First-principles data

r²SCAN+U predicts that monoclinic NiLiO₂ (P2₁/m, No. 11) has a spin-phonon shift at Γ of 45 cm⁻¹ and a lowest optical vibration at Γ in either order of 145 cm⁻¹.